Simulation summary

crystal, space group, theory, result
tetragonal Hf2 Pt9 Ti1, P4/mmm, DFT (r2SCAN), a 3.980 Å; c-axis lattice parameter 11.93 Å
rhombohedral Ir1 Pt3 Sb8, R-3, DFT (r2SCAN), a 9.162 Å; c-axis lattice parameter 11.28 Å; theoretical density 10.64 g/cm^3; nearest-neighbor distance averaged over all atoms 2.666 Å; minimum interatomic distance 2.651 Å
tetragonal ordered Ag3In0.25Al0.75, P4/mmm, DFT (r2SCAN), a 4.067 Å; c-axis lattice parameter 16.53 Å
monoclinic Ag3 Mg1, C2/m, DFT (r2SCAN), a 5.854 Å; cell length b 5.854 Å; c-axis lattice parameter 8.646 Å